Compound & Symmetry & Case & Method & Remark & Result \\
\hline
BiVC2 & P3m1, #156 & sheet, 1L nanosheet & PBE+D3(BJ) & - & ⟨dNN⟩ 2.101 Å; thickness excluding van der Waals radii 8.630 Å; cell parameter a 3.463 Å \\
TeSe5 & P1 & Br substituting for Se (site 5 of 5), 20% Br & r2SCAN & - & computed gap between the highest occupied and lowest unoccupied levels 0.000 eV \\
MoTaS2Se2 & P3m1, #156 & phosphorus-on-sulfur substitution (P_S) (next to 3 Ta), sublattice concentration 1/8 & PBE & doubtful: it includes the strain energy of another functional's geometry & substitution energy E_sub 1.87 eV \\
In5P4Sb & I-4m2 & Mg substituting for In (site 3 of 3), 10% Mg & B3LYP & doubtful & net μ_spin per cell 0.009 μB; largest single-site spin moment (m_max) 0.001 μB \\